First-principles data

Hf12Sn3NbO32 (P1)
functional: r²SCAN
atomic volume: 12.2 A^3/atom

GdHO (Pnma)
functional: r²SCAN
atomic volume: 13.2 A^3/atom